- Pd2SbSn4 (space group R-3m), neutral Sb-on-Pd antisite defect, 28-atom cell, from the pure elements: PBEsol formation energy 1.89 eV
- ordered NbAs0.25P0.75 (space group Cm), neutral vacant Nb site (site 1 of 8), 32-atom cell, from the pure elements: HSE06 (remark: doubtful: it includes the strain energy of another functional's geometry) formation energy 4.90 eV
- ordered BaAg2Sn0.5Ge1.5 (space group P-4m2), neutral vacant Ba site, 30-atom cell, from the pure elements: r2SCAN formation energy 3.94 eV
- AuCa2Cu3Ge4 (space group P-4m2), neutral vacant Ca site, 30-atom cell, from the pure elements: r2SCAN+SOC (remark: doubtful: it includes the strain energy of another functional's geometry) formation energy 3.68 eV
- Mo3Re2S7Te3 (space group Cm), neutral vacant S site (site 4 of 7), 30-atom cell, from the pure elements: r2SCAN-L (remark: doubtful: it includes the strain energy of another functional's geometry) formation energy 2.12 eV
- Pd3V13 (space group Amm2), neutral vacant vanadium site (site 4 of 7), 32-atom cell, V-rich: r2SCAN formation energy 2.96 eV
- Mo2NbSe8W (space group Imm2), neutral vacant Se site (site 1 of 4), 24-atom cell, from the pure elements: r2SCAN+rVV10 (remark: doubtful: the cells may differ in a second way, such as a distortion that only some of them made, so their differences needn't come from the stated change) formation energy 2.68 eV
- Ag2GeIn2O6 (space group C2/m), neutral vacant O site (4-fold site), 33-atom cell, from the pure elements: PBEsol formation energy 3.29 eV
- Sr3CaF8 (space group I4/mmm), neutral F interstitial, 48-atom cell, from the pure elements: r2SCAN+D3(BJ) formation energy 0.49 eV
- Mo2NiAl9 (space group P1), neutral Al vacancy (site 1 of 5), 36-atom cell, from the pure elements: HSE06 (remark: doubtful: it includes the strain energy of another functional's geometry) formation energy 1.38 eV
- HfPd5Zn (space group P4/mmm), neutral Pd interstitial, 28-atom cell, from the pure elements: HSE06 (remark: doubtful: it includes the strain energy of another functional's geometry) formation energy -0.03 eV
- W2SSeTe2 (space group P3m1), neutral W vacancy (next to 3 S and 3 Te), 24-atom cell, from the pure elements: LDA (remark: doubtful: it includes the strain energy of another functional's geometry) formation energy 3.39 eV
- ordered MoS1.5Se0.5 (space group R3m), neutral vacant Mo site (site 2 of 4), 36-atom cell, from the pure elements: r2SCAN+D3(BJ) formation energy 6.02 eV
- AuCaGeZn2 (space group I4mm), neutral vacant Zn site, 25-atom cell, from the pure elements: PBEsol formation energy 1.29 eV
- C2O6RbTl (space group R-3), neutral interstitial He atom, 40-atom cell, from the pure elements: MS-PBEl (remark: doubtful: it includes the strain energy of another functional's geometry) formation energy 0.25 eV
- InN7Sc6 (space group R-3), neutral interstitial O atom, 28-atom cell, from the pure elements: rSCAN (remark: doubtful: it includes the strain energy of another functional's geometry) formation energy 0.88 eV
- AgCu8Sn3 (space group C2), neutral Ag-on-Sn antisite defect (next to 12 Cu), 48-atom cell, from the pure elements: OFR2 (remark: doubtful: it includes the strain energy of another functional's geometry) formation energy 0.16 eV
- Ag3Al5 (space group P2/m), neutral vacant Al site (next to 4 Ag and 8 Al), 32-atom cell, Ag-rich: PBEsol formation energy 0.68 eV
- GaHfRh4Zn2 (space group P4/mmm), neutral Hf-on-Rh antisite defect, 32-atom cell, from the pure elements: r2SCAN formation energy 2.26 eV
- Sb2Sc3Zr (space group P-4m2), neutral Zr-on-Sb antisite defect, 24-atom cell, from the pure elements: LDA (remark: doubtful: it includes the strain energy of another functional's geometry) formation energy 3.71 eV
- NbOsSb (space group F-43m), neutral Os interstitial, 24-atom cell, from the pure elements: LAK (remark: doubtful: it includes the strain energy of another functional's geometry) formation energy 3.80 eV
- AgAu2 (space group I41/amd), neutral Ag interstitial, 24-atom cell, Ag-rich: AM05 (remark: doubtful: it includes the strain energy of another functional's geometry) formation energy 3.27 eV
- ordered WS1.5Se0.5 (space group Imm2), neutral vacant Se site, 24-atom cell, from the pure elements: rVV10 formation energy 2.64 eV
- CdHg3S6Zn2 (space group P3m1), neutral vacant S site (site 1 of 6), 36-atom cell, from the pure elements: r2SCAN+SOC (remark: doubtful: it includes the strain energy of another functional's geometry) formation energy 1.89 eV
- Sc5Pd2Au (space group I4/mcm), neutral Sc vacancy (12-fold site), 32-atom cell, from the pure elements: PET-OMat-S (machine-learned potential) formation energy 1.79 eV
- VGe2 (space group I4/mmm), neutral V vacancy, 27-atom cell, V-rich: PBEsol formation energy 3.02 eV
- RbSbTe2 (space group R-3m), neutral Te vacancy, 28-atom cell, from the pure elements: SCAN+rVV10 (remark: doubtful: it includes the strain energy of another functional's geometry) formation energy 2.11 eV
- Au2CaGe2 (space group I4/mmm), neutral interstitial H atom, 25-atom cell, from the pure elements: HSE06 (remark: doubtful: it includes the strain energy of another functional's geometry) formation energy 0.80 eV
- La5Pb3S (space group P63/mcm), neutral interstitial H atom, 36-atom cell, from the pure elements: r2SCAN formation energy -0.40 eV
- Ga6InP7 (space group R3m), neutral vacant Ga site (site 6 of 6), 42-atom cell, from the pure elements: r2SCAN formation energy 4.73 eV
- NbS8Sn3, neutral vacant Sn site (site 2 of 2) in a sheet, 36-atom cell, from the pure elements: r2SCAN formation energy 4.34 eV
- CsCu3K2Sb2 (space group R-3m), neutral vacant Cs site, 32-atom cell, from the pure elements: HSE06 (remark: doubtful: it includes the strain energy of another functional's geometry) formation energy 2.23 eV